Calculated properties

SiC (P3m1, trigonal), -1.5% uniaxial strain along [11-20] by PBEsol => lowest optical phonon at the zone centre (negative if imaginary) 161.3 cm⁻¹
ordered Mg0.5Zn0.5O (P-4m2, tetragonal), -3% biaxial strain in the (001) plane by r2SCAN => volume 11.6 Å³ per atom